Cd<sub>3</sub>HgTe<sub>4</sub> [P-43m, cubic] / LDA / mass density: 6.651 g/cm³ / average nearest-neighbor distance: 2.767 angstrom / cell parameter a: 6.396 angstrom / mean bond length at the Cd site for 4-fold coordination: 2.765 angstrom / mean bond length at the Hg site for 4-fold coordination: 2.783 angstrom